neutral complex [Ru(NO₃)₃(H₂O)₃] in water, octahedral, doublet, ligand bound by 3 O; ligand, in any protonation state: nitrate | ωB97M-V/SMD//B3LYP-D4 with no outer waters | q_IAO(Ru): 1.37 e | average IAO charge per NO₃ ligand: -0.65 e | mean IAO charge of the aqua ligands: 0.19 e | maximum hydrogen IAO charge: 0.454 e | net spin population (α − β) on Ru: 0.90
[Ru(C₂H₃O₂)(H₂O)₅]²⁺(aq), octahedral, doublet, ligand bound by 1 carboxyl O; ligand, in any protonation state: acetate | ωB97M-V/SMD//B3LYP-D4 with no outer waters | q_IAO(Ru): 1.41 e | intrinsic atomic orbital charge on the acetate ligand: -0.49 e | mean IAO charge of the aqua ligands: 0.22 e | maximum hydrogen IAO charge: 0.455 e | net spin population (α − β) on Ru: 0.91
[RuO(H₂O)₅]²⁺(aq), octahedral coordination, spin triplet | ωB97M-V/SMD//B3LYP-D4 with no outer waters | q_IAO(Ru): 1.47 e | IAO charge on the oxo ligand: -0.54 e | mean IAO charge of the aqua ligands: 0.21 e | maximum hydrogen IAO charge: 0.452 e | net spin population (α − β) on Ru: 1.12
[RuF₅(OH)]²⁻(aq), octahedral coordination, spin triplet | ωB97M-V/SMD//B3LYP-D4 with no outer waters | q_IAO(Ru): 1.87 e | mean IAO charge of the coordinated fluorine atoms: -0.67 e | intrinsic atomic orbital (IAO) charge of the hydroxo ligand: -0.52 e | maximum hydrogen IAO charge: 0.379 e | net spin population (α − β) on Ru: 1.68
triply charged cation [Ru(NH₃)(H₂O)₅]³⁺ in water, S = 1/2 state in an octahedral environment | ωB97M-V/SMD//B3LYP-D4 with no outer waters | q_IAO(Ru): 1.41 e | intrinsic atomic orbital charge on the ammonia ligand: 0.34 e | mean IAO charge of the aqua ligands: 0.25 e | maximum hydrogen IAO charge: 0.459 e | net spin population (α − β) on Ru: 0.93
aqueous [Ru(C6H4O2)(OH)(H2O)3], octahedral, doublet, ligand bound by 2 phenolic O; ligand, in any protonation state: catecholate | ωB97M-V/SMD//B3LYP-D4 with no outer waters | q_IAO(Ru): 1.29 e | intrinsic atomic orbital charge on the catecholate ligand: -1.23 e | mean IAO charge of the aqua ligands: 0.16 e | intrinsic atomic orbital (IAO) charge of the hydroxo ligand: -0.54 e | maximum hydrogen IAO charge: 0.440 e | net spin population (α − β) on Ru: 0.84
aqueous [RuO(HO2)2(O2)(H2O)], trigonal bipyramidal, triplet, ligand bound by 3 O, protonated at O ×2; ligand, in any protonation state: peroxide | ωB97M-V/SMD//B3LYP-D4 with no outer waters (remark: a ligand is largely a radical, so the oxidation state is only formal) | q_IAO(Ru): 1.60 e | average IAO charge per HO₂ ligand: -0.35 e | partial charge of the coordinated O₂ group in the intrinsic atomic orbital basis: -0.56 e | IAO charge on the water ligand: 0.16 e | IAO charge on the oxo ligand: -0.49 e | maximum hydrogen IAO charge: 0.436 e
aqueous species RuF₅(OH)³⁻, S = 1/2 state in an octahedral environment | ωB97M-V/SMD//B3LYP-D4 with no outer waters | q_IAO(Ru): 1.49 e | mean IAO charge of the coordinated fluorine atoms: -0.77 e | intrinsic atomic orbital (IAO) charge of the hydroxo ligand: -0.63 e | maximum hydrogen IAO charge: 0.359 e | net spin population (α − β) on Ru: 0.90
[Ru(HO₂)₂(H₂O)₄]²⁺(aq), octahedral, singlet, ligand bound by 2 O, protonated at O ×2; ligand, in any protonation state: peroxide | ωB97M-V/SMD//B3LYP-D4 with no outer waters | q_IAO(Ru): 1.48 e | average IAO charge per HO₂ ligand: -0.19 e | mean IAO charge of the aqua ligands: 0.22 e | maximum hydrogen IAO charge: 0.454 e
aqueous species RuF₆³⁻, S = 1/2 state in an octahedral environment | ωB97M-V/SMD//B3LYP-D4 with no outer waters | q_IAO(Ru): 1.56 e | mean IAO charge of the coordinated fluorine atoms: -0.76 e | net spin population (α − β) on Ru: 0.92
aqueous [Ru(H2O)6]²⁺, octahedral, singlet | ωB97M-V/SMD//B3LYP-D4 with no outer waters | q_IAO(Ru): 0.95 e | mean IAO charge of the aqua ligands: 0.18 e | maximum hydrogen IAO charge: 0.436 e
[Ru(C₂H₂N₃)(H₂O)₅]⁺ in aqueous solution, octahedral, singlet, ligand bound by 1 ring N; ligand, in any protonation state: 1,2,4-triazole | ωB97M-V/SMD//B3LYP-D4 with no outer waters | q_IAO(Ru): 0.88 e | intrinsic atomic orbital charge on the 1,2,4-triazole ligand: -0.62 e | mean IAO charge of the aqua ligands: 0.15 e | maximum hydrogen IAO charge: 0.434 e
[Ru(C₂H₄NO₂)(H₂O)₄]²⁺(aq), octahedral, doublet, ligand bound by 1 amine N and 1 carboxyl O; ligand, in any protonation state: glycinate | ωB97M-V/SMD//B3LYP-D4 with no outer waters | q_IAO(Ru): 1.35 e | intrinsic atomic orbital charge on the glycinate ligand: -0.25 e | mean IAO charge of the aqua ligands: 0.23 e | maximum hydrogen IAO charge: 0.455 e | net spin population (α − β) on Ru: 0.91
[Ru(NH₃)(H₂O)₅]²⁺(aq), octahedral structure, 2S + 1 = 1 | ωB97M-V/SMD//B3LYP-D4 with no outer waters | q_IAO(Ru): 0.90 e | intrinsic atomic orbital charge on the ammonia ligand: 0.26 e | mean IAO charge of the aqua ligands: 0.17 e | maximum hydrogen IAO charge: 0.435 e
[RuO₃(OH)₂]²⁻(aq), trigonal bipyramidal, triplet | ωB97M-V/SMD//B3LYP-D4 with no outer waters | q_IAO(Ru): 1.82 e | mean IAO partial charge on the OH ligands: -0.65 e | average oxo ligand charge (IAO): -0.84 e | maximum hydrogen IAO charge: 0.366 e | net spin population (α − β) on Ru: 1.15